Calculated properties

CaMn2O5 (space group Pmmn) (+2% uniaxial strain along [001]) was studied in r2SCAN meta-GGA, where its cell parameter a equals 3.726 angstrom, its unit-cell edge length b equals 11.57 angstrom, its cell length c equals 3.874 angstrom, its volumetric mass density equals 4.573 g/cm³, its mean nearest-neighbour distance equals 1.888 angstrom and its d_min(O–first shell) equals 1.752 angstrom.
Au2AgCu2In (space group P-6m2) was studied in SevenNet-l3i5 (machine-learned potential), where its cell volume per atom equals 17 Å³ per atom.
Within HISS, Mn2Au4Ag3 (space group C2/m) is found to have a DOS within ~0.2 eV of EF of 0.223 states/eV per atom, a spin polarization near EF of -11.29 % and a maximum site-projected spin moment of 4.638 Bohr magnetons.
Within GGA-PBEsol, Cl6 Ga1 Pd1 (space group P-1, triclinic) is found to have an enthalpy of formation of -0.7 eV/atom.
ZrCd2 (space group I41/amd) (-0.75% biaxial strain in the (001) plane) was studied in r2SCAN meta-GGA, where its strain component in the direction normal to (001) equals 1.045 %.
Within PBEsol+D3, Ca1 Mg1 Sb1 (space group I4/mmm, tetragonal) (remark: doubtful: it includes the strain energy of another functional's geometry) is found to have an enthalpy of formation of -0.8 eV/atom.
Ti3RuZn2 (space group P4/mmm) (+3% uniaxial strain along [001], other dimensions held) was studied in MACE-MPA-0 (machine-learned potential), where its E_strain equals 6.768 meV per atom and its stress along the uniaxial loading direction (positive for tension) equals 4.527 GPa.
Within r2SCAN meta-GGA, Al8 Rh1 Ta2 Ti1 (space group Pmm2, orthorhombic) is found to have an enthalpy of formation of -0.4 eV/atom.